Computed values

SiCl(CH$_{3}$)$_{2}$_ads on tungsten (110) | rev-vdW-DF2 (remark: some starts fell apart, so it may be short-lived) | shortest interfacial Si–W bond, adsorbate Si to surface W: 2.53 angstrom | shortest interfacial Cl–W bond, adsorbate Cl to surface W: 2.57 angstrom | longest intra-adsorbate C-Si bond length: 1.91 angstrom | Si–Cl bond length in the adsorbate: 2.27 angstrom